{"formula": "the reaction cyclo[C(CH3)(SiCl)CHCHCHCH]* → cyclo[C(CH3)(Si)CHCHCHCH]* + Cl* on Si-terminated PtSi(011) (axes b < a < c)", "xc": "harmonic transition-state theory on r2SCAN+rVV10//rev-vdW-DF2", "remark": "the same calculation in rev-vdW-DF2 missed its lab check on barriers", "log10 of the backward rate constant in s⁻¹ (300 °C, per site at unit coverages)": 6.5}
{"formula": "elementary step SiF3I* → SiF2I* + F* over the silicon-terminated (021) facet of C49-phase TiSi2 (axis convention a < c < b)", "xc": "harmonic transition-state theory on RPBE//rev-vdW-DF2", "remark": "a pose with a barely broken bond is lower; the path may rise further; only an estimate, as no saddle converged", "log10 of the backward rate constant in s⁻¹ (300 °C, per site at unit coverages)": 5.8}
{"formula": "surface reaction AlI2* + CoCl2* ⟶ AlClI2* + CoCl* on the Al/Co-terminated CoAl(110) slab", "xc": "harmonic transition-state theory on rev-vdW-DF2", "remark": "this method missed its lab check on barriers; an adsorbate has partly split; the program warned about an electronic state; close to its periodic image, so may depend on the cell's size; only an estimate, as no saddle converged; further bonds break past the saddle", "log10 of the backward rate constant in s⁻¹ (300 °C, per site at unit coverages)": 6.1}
{"formula": "reaction Mo((CH3)3CN)(N(CH3)2)* → Mo((CH3)3CN)* + N(CH3)2* on Mo(110)", "xc": "harmonic transition-state theory on RPBE//rev-vdW-DF2", "remark": "a bond is so stretched that an adsorbate may be little more than its pieces; a ligand is bound by another atom than usual", "log10 of the backward rate constant in s⁻¹ (300 °C, per site at unit coverages)": 5.5}